{"formula": "pristine TiN(100)", "case": "reaction HfCl4 → HfCl3* + Cl* at a full inhibitor layer of ethanol (bound by EtOH → C2H5O* + ½ H2; 6.7 per nm²), less one molecule per cell,, 1.78 nm² cell, gas at 10 Pa", "xc": "transition-state theory on optB88-vdW//r2SCAN+rVV10", "remark": "not checked against measurements; from a constrained structure, not a true saddle; the rate leaves out the wait in a deeper state, so may be far too fast; the top may be a constrained point on the way into the layer; with estimated vibrations", "kB T² d ln k/dT for the reaction from the adsorbed state at 250 °C [eV]": 0.27, "log10 of the rate constant of the reverse reaction in s⁻¹ at 250 °C": -8.0, "log10 of the reactive sticking coefficient at 250 °C": -1.6}
{"formula": "pristine TiC(100)", "case": "reaction [C4H9S]* + Ru(tmm)(CO)3 → [C4H9S]Ru(tmm)(CO)2* + CO (Ru(tmm)(CO)3 = tricarbonyl(trimethylenemethane)ruthenium) at a full inhibitor layer of butanethiol (bound by BuSH → C4H9S* + H*; 2.5 per nm²), less one molecule per cell,, 1.21 nm² cell, gas at 10 Pa", "xc": "transition-state theory on optB88-vdW//r2SCAN+rVV10", "remark": "not checked against measurements; with estimated vibrations", "kB T² d ln k/dT for the reaction from the adsorbed state at 250 °C [eV]": 1.67, "base-10 logarithm of the unimolecular rate constant from the adsorbed state in s⁻¹ at 250 °C": -3.0, "log10 of the rate constant of the reverse reaction in s⁻¹ at 250 °C": 9.3, "Ea for desorption of the gaseous product (Arrhenius, 250 °C) [eV]": 0.70, "log10 of the first-order rate constant for desorption of the gaseous product in s⁻¹ at 250 °C": 9.6, "log10 of the reactive sticking coefficient at 250 °C": -9.2}
{"formula": "Ru (0001), bare", "case": "reaction Ru(tmm)(CO)3 → Ru(tmm)(CO)2* + CO* (Ru(tmm)(CO)3 = tricarbonyl(trimethylenemethane)ruthenium) at a full inhibitor layer of 1,2-ethanedithiol (bound by ethanedithiol → C2H5S2* + ½ H2; 3.2 per nm²), 1.57 nm² cell, gas at 10 Pa", "xc": "transition-state theory on optB88-vdW//r2SCAN+rVV10", "remark": "not checked against measurements; from a constrained structure, not a true saddle; the inhibitors move aside, over an unknown barrier; the top may be a constrained point on the way into the layer; with estimated vibrations", "kB T² d ln k/dT for the reaction from the adsorbed state at 250 °C [eV]": 0.23, "base-10 logarithm of the unimolecular rate constant from the adsorbed state in s⁻¹ at 250 °C": 10.6, "log10 of the rate constant of the reverse reaction in s⁻¹ at 250 °C": 1.9, "log10 of the forward turnover frequency in s⁻¹ at 250 °C, neglecting the reverse reaction": 1.2}
{"formula": "bare Mo(110)", "case": "reaction MoF6 → MoF6* (between the inhibitors) at a full inhibitor layer of trimethoxy(propyl)silane (bound by Si(nPr)(OMe)3 → SiC5H13O2* + CH2O* + ½ H2; 2.0 per nm²), 1.54 nm² cell, gas at 10 Pa", "xc": "transition-state theory on r2SCAN+rVV10", "remark": "not checked against measurements; from a constrained structure, not a true saddle; the adsorbed precursor is ionized, so this holds only at about one per cell; the top may be a constrained point on the way into the layer; with estimated vibrations", "kB T² d ln k/dT for the reaction from the adsorbed state at 400 °C [eV]": 0.30, "log10 A (s⁻¹), reaction from the adsorbed state, 400 °C": 12.2, "base-10 logarithm of the unimolecular rate constant from the adsorbed state in s⁻¹ at 400 °C": 9.9}
{"formula": "Si0.5Ge0.5(100), with OH on each dimer's Si and H on its Ge, on alternate sides of the row", "case": "reaction O-H* + Ru(EtCp)2 → O-Ru(EtCp)* + EtCpH (Ru(EtCp)2 = bis(ethylcyclopentadienyl)ruthenium), 1.22 nm² cell, gas at 10 Pa", "xc": "transition-state theory on r2SCAN+rVV10", "remark": "this method missed its lab check on sticking probabilities; one random arrangement of the alloy", "kB T² d ln k/dT for the reaction from the adsorbed state at 250 °C [eV]": 1.98, "log10 A (s⁻¹), reaction from the adsorbed state, 250 °C": 11.6, "base-10 logarithm of the unimolecular rate constant from the adsorbed state in s⁻¹ at 250 °C": -7.5, "log10 of the rate constant of the reverse reaction in s⁻¹ at 250 °C": 6.9, "log10 of the reactive sticking coefficient at 250 °C": -16.6}
{"formula": "distorted bare cubic TaN(100) surface", "case": "reaction Ta(NMe2)5 → Ta(NMe2)4* + NMe2* (Ta(NMe2)5 = pentakis(dimethylamido)tantalum), 1.54 nm² cell, gas at 10 Pa", "xc": "transition-state theory on r2SCAN+rVV10", "remark": "this method missed its lab check on sticking probabilities; a higher saddle may lie on the way; a structure isn't fully relaxed; the adsorbed molecule has a nearly broken bond; the ideal slab's distortion is peculiar to this cell; the saddle covers only part of the step; the saddle may be that of another motion", "kB T² d ln k/dT for the reaction from the adsorbed state at 250 °C [eV]": 0.13, "log10 A (s⁻¹), reaction from the adsorbed state, 250 °C": 12.9, "base-10 logarithm of the unimolecular rate constant from the adsorbed state in s⁻¹ at 250 °C": 11.6}
{"formula": "W (110), bare", "case": "reaction Hf(NEtMe)4 → C12H31HfN4* + H* (by C-H scission; Hf(NEtMe)4 = tetrakis(ethylmethylamido)hafnium) at a full inhibitor layer of aniline (bound by aniline → C6H6N* + ½ H2; 2.7 per nm²), less one molecule per cell,, 1.48 nm² cell, gas at 10 Pa", "xc": "transition-state theory on optB88-vdW//r2SCAN+rVV10", "remark": "not checked against measurements; an unconfirmed saddle; with estimated vibrations", "kB T² d ln k/dT for the reaction from the adsorbed state at 250 °C [eV]": 0.44, "base-10 logarithm of the unimolecular rate constant from the adsorbed state in s⁻¹ at 250 °C": 5.2, "log10 of the rate constant of the reverse reaction in s⁻¹ at 250 °C": 4.8, "log10 of the reactive sticking coefficient at 250 °C": -2.9}
{"formula": "amorphous SiO2 with 4.1 OH per nm²", "case": "reaction O-H* + Si(NCO)4 → O-Si(NCO)3* + HNCO at a full inhibitor layer of (dimethylamino)trimethylsilane (bound by SiMe3(NMe2) + H* → SiC3H9* + C2H7N; 2.8 per nm²), less one molecule per cell,, 1.45 nm² cell, gas at 10 Pa", "xc": "transition-state theory on ωB97M-V//r2SCAN+rVV10", "remark": "not checked against measurements; one patch of a glass that a learned potential made; the slab has a lower form; with estimated vibrations", "kB T² d ln k/dT for the reaction from the adsorbed state at 250 °C [eV]": 1.64, "base-10 logarithm of the unimolecular rate constant from the adsorbed state in s⁻¹ at 250 °C": -4.6, "log10 of the rate constant of the reverse reaction in s⁻¹ at 250 °C": -3.1, "log10 of the reactive sticking coefficient at 250 °C": -14.1}
{"formula": "bare Cu(111)", "case": "reaction [C6H12BO2]* + HfCl4 → Cl* + [C6H12BO2]HfCl3* at a full inhibitor layer of pinacolborane (bound by HBpin → BC6H12O2* + ½ H2; 2.7 per nm²), 1.48 nm² cell, gas at 10 Pa", "xc": "transition-state theory on optB88-vdW//r2SCAN+rVV10", "remark": "not checked against measurements; from a constrained structure, not a true saddle; the top may be a constrained point on the way into the layer; with estimated vibrations", "kB T² d ln k/dT for the reaction from the adsorbed state at 250 °C [eV]": 1.90, "base-10 logarithm of the unimolecular rate constant from the adsorbed state in s⁻¹ at 250 °C": -5.2, "log10 of the rate constant of the reverse reaction in s⁻¹ at 250 °C": 4.6, "log10 of the forward turnover frequency in s⁻¹ at 250 °C, neglecting the reverse reaction": -14.3}
{"formula": "Co (0001), bare", "case": "reaction C2H3O2* + H2 → AcOH + H* at a full inhibitor layer of acetic acid (bound by AcOH → C2H3O2* + ½ H2; 6.8 per nm²), 1.47 nm² cell, gas at 10 Pa", "xc": "transition-state theory on optB88-vdW//r2SCAN+rVV10", "remark": "r2SCAN+rVV10 missed its lab check on layers' densities and losses; includes a rearrangement of the surface", "kB T² d ln k/dT for the reaction from the adsorbed state at 250 °C [eV]": 0.15, "base-10 logarithm of the unimolecular rate constant from the adsorbed state in s⁻¹ at 250 °C": 11.6}
{"formula": "Co native oxide surface model: wurtzite CoO(0001), 5.7 OH/nm², all bridging", "case": "reaction Ru(tmm)(CO)3 → C7H5O3Ru* + H* (by C-H scission, and then H2O leaves to the gas; Ru(tmm)(CO)3 = tricarbonyl(trimethylenemethane)ruthenium) at a full inhibitor layer of aniline (bound by aniline + OH* → C6H6N* + H2O; 3.6 per nm²), 1.40 nm² cell, gas at 10 Pa", "xc": "transition-state theory on optB88-vdW//r2SCAN+rVV10", "remark": "not checked against measurements; an upper limit; from a constrained structure, not a true saddle; this method nearly closes the oxide's gap; with estimated vibrations", "kB T² d ln k/dT for the reaction from the adsorbed state at 250 °C [eV]": 1.76, "base-10 logarithm of the unimolecular rate constant from the adsorbed state in s⁻¹ at 250 °C": -4.0, "log10 of the reactive sticking coefficient at 250 °C": -14.8}
{"formula": "bare amorphous HfO2", "case": "reaction [C2H6N]* + Ru(EtCp)2 → EtCp* + [C2H6N]Ru(EtCp) (Ru(EtCp)2 = bis(ethylcyclopentadienyl)ruthenium) at a full inhibitor layer of (dimethylamino)trimethylsilane (bound by SiMe3(NMe2) → SiC3H9* + C2H6N*; 0.8 per nm²), 1.19 nm² cell, gas at 10 Pa", "xc": "transition-state theory on rev-vdW-DF2//r2SCAN+rVV10", "remark": "not checked against measurements; an unconfirmed saddle; one patch of a glass that a learned potential made; with estimated vibrations", "kB T² d ln k/dT for the reaction from the adsorbed state at 250 °C [eV]": 3.62, "base-10 logarithm of the unimolecular rate constant from the adsorbed state in s⁻¹ at 250 °C": -21.0, "log10 of the reactive sticking coefficient at 250 °C": -31.4}
{"formula": "amorphous Al2O3 surface with an OH density of 7.2 nm⁻²", "case": "reaction [C2H5S2]* + MoCl5 → Cl* + [C2H5S2]MoCl4 at a full inhibitor layer of 1,2-ethanedithiol (bound by ethanedithiol + OH* → C2H5S2* + H2O; 2.7 per nm²), 1.11 nm² cell, gas at 10 Pa", "xc": "transition-state theory on optB88-vdW//r2SCAN+rVV10", "remark": "not checked against measurements; an unconfirmed saddle; one patch of a glass that a learned potential made; the slab has a lower form; with estimated vibrations", "kB T² d ln k/dT for the reaction from the adsorbed state at 400 °C [eV]": 0.27, "base-10 logarithm of the unimolecular rate constant from the adsorbed state in s⁻¹ at 400 °C": 11.1, "log10 of the rate constant of the reverse reaction in s⁻¹ at 400 °C": 8.3, "log10 of the reactive sticking coefficient at 400 °C": 0.0}
{"formula": "β-Si3N4(0001) with 6.0 Si-H/nm² and 6.0 NH/nm²", "case": "reaction Si-H* + RuCp2 → Si-Ru(C5H5)* + CpH (RuCp2 = bis(cyclopentadienyl)ruthenium), 1.50 nm² cell, gas at 10 Pa", "xc": "transition-state theory on r2SCAN+rVV10", "remark": "this method missed its lab check on sticking probabilities; a lower path may exist", "kB T² d ln k/dT for the reaction from the adsorbed state at 250 °C [eV]": 2.56, "log10 A (s⁻¹), reaction from the adsorbed state, 250 °C": 12.6, "base-10 logarithm of the unimolecular rate constant from the adsorbed state in s⁻¹ at 250 °C": -12.1, "log10 of the rate constant of the reverse reaction in s⁻¹ at 250 °C": 8.6, "log10 of the reactive sticking coefficient at 250 °C": -23.7}
{"formula": "disordered RuO2 on Ru(0001) with an OH density of 3.8 nm⁻² (ruthenium native-oxide model)", "case": "reaction C6H6N* + H2O → aniline + OH* at a full inhibitor layer of aniline (bound by aniline + OH* → C6H6N* + H2O; 3.8 per nm²), 1.57 nm² cell, gas at 10 Pa", "xc": "transition-state theory on r2SCAN+rVV10", "remark": "this method missed its lab check on layers' densities and losses; a higher saddle may lie on the way; its electronic state is in doubt; one patch of a glass that a learned potential made", "kB T² d ln k/dT for the reaction from the adsorbed state at 250 °C [eV]": 1.09, "log10 A (s⁻¹), reaction from the adsorbed state, 250 °C": 12.5, "base-10 logarithm of the unimolecular rate constant from the adsorbed state in s⁻¹ at 250 °C": 1.9}
{"formula": "hydroxylated rutile SnO2(110), with 4.7 terminal OH and 4.7 bridging OH per nm²", "case": "reaction O-H* + Ru(tmm)(CO)3 → O-Ru(CO)3(tmm·H)* (Ru(tmm)(CO)3 = tricarbonyl(trimethylenemethane)ruthenium) at a full inhibitor layer of (dimethylamino)trimethylsilane (bound by SiMe3(NMe2) + H* → SiC3H9* + C2H7N; 2.3 per nm²), less one molecule per cell,, 1.29 nm² cell, gas at 10 Pa", "xc": "transition-state theory on rev-vdW-DF2//r2SCAN+rVV10", "remark": "not checked against measurements; sensitive to the slab's thickness; with estimated vibrations", "kB T² d ln k/dT for the reaction from the adsorbed state at 250 °C [eV]": 1.26, "base-10 logarithm of the unimolecular rate constant from the adsorbed state in s⁻¹ at 250 °C": 0.6, "log10 of the rate constant of the reverse reaction in s⁻¹ at 250 °C": 3.2, "log10 of the forward turnover frequency in s⁻¹ at 250 °C, neglecting the reverse reaction": -8.2}
{"formula": "amorphous InGaZnO4 surface with an OH density of 6.9 nm⁻²", "case": "reaction O-H* + MoF6 → O-MoF5* + HF (with that O pulled off the surface in the product's settled form), 1.16 nm² cell, gas at 10 Pa", "xc": "transition-state theory on optB88-vdW//r2SCAN+rVV10", "remark": "r2SCAN+rVV10 missed its lab check on sticking probabilities; a lower, reacted state exists; includes a rearrangement of the surface; one patch of a glass that a learned potential made; other bonds change too; the slab has a lower form; with estimated vibrations", "kB T² d ln k/dT for the reaction from the adsorbed state at 250 °C [eV]": 0.94, "base-10 logarithm of the unimolecular rate constant from the adsorbed state in s⁻¹ at 250 °C": 4.4}
{"formula": "(2×1)-reconstructed Si(100) with each dimer capped by one NH2 and one H (NH2 groups all on the same side of the row)", "case": "reaction [C4H9S]* + MoO2Cl2 → Cl* + [C4H9S]MoO2Cl at a full inhibitor layer of butanethiol (bound by BuSH + NH2* → C4H9S* + NH3; 3.4 per nm²), 1.18 nm² cell, gas at 10 Pa", "xc": "transition-state theory on HSE06-D3(BJ)//r2SCAN+rVV10", "remark": "not checked against measurements; an unconfirmed saddle; with estimated vibrations", "kB T² d ln k/dT for the reaction from the adsorbed state at 400 °C [eV]": 1.15, "base-10 logarithm of the unimolecular rate constant from the adsorbed state in s⁻¹ at 400 °C": 1.7, "log10 of the rate constant of the reverse reaction in s⁻¹ at 400 °C": 3.1, "log10 of the reactive sticking coefficient at 400 °C": -12.0}
{"formula": "bare Rh(111)", "case": "reaction Hf(NMe2)4 → C8H23HfN4* + H* (by C-H scission; Hf(NMe2)4 = tetrakis(dimethylamido)hafnium) at a full inhibitor layer of aniline (bound by aniline → C6H6N* + ½ H2; 3.0 per nm²), less one molecule per cell,, 0.99 nm² cell, gas at 10 Pa", "xc": "transition-state theory on rev-vdW-DF2//r2SCAN+rVV10", "remark": "not checked against measurements; its electronic state is in doubt; r2SCAN+rVV10's magnetism here may be an artefact; with estimated vibrations", "kB T² d ln k/dT for the reaction from the adsorbed state at 250 °C [eV]": 0.32, "base-10 logarithm of the unimolecular rate constant from the adsorbed state in s⁻¹ at 250 °C": 10.0, "log10 of the rate constant of the reverse reaction in s⁻¹ at 250 °C": 7.9, "log10 of the reactive sticking coefficient at 250 °C": -2.2}